Crystal & Space group & Method & Real dielectric function ε1(633 nm) & Imaginary dielectric function ε2(633 nm) \\
\hline
InAuLa & Pnma & r2SCAN meta-GGA & -1.5 & 22 \\
Zn2Rh3Ge & P-3m1 & r2SCAN meta-GGA & 4.7 & 18 \\
NbHf3C2N2 & R-3m & r2SCAN meta-GGA & -7.8 & 3.1 \\
TiCr2BiO8 & Cmmm & r²SCAN+U & 7.2 & 2.8 \\